Simulation summary

compound; symmetry; functional; result
LiMgCd₆; P-6m2, #187; DFT (r2SCAN); "NN Li–Cd separation 3.00 Å; NN Mg–Cd separation 3.03 Å"
EuZnGe; P6₃/mmc, #194; DFT (r2SCAN); "Eu 5d partial density of states at the Fermi level per eV per Eu atom 0.40; Eu 4f partial density of states at the Fermi level per eV per Eu atom 0.90; Zn 3d partial density of states at the Fermi level per eV per Zn atom 0.007; Ge 4s partial density of states at the Fermi level per eV per Ge atom 0.005; Ge 4p partial density of states at the Fermi level per eV per Ge atom 0.17"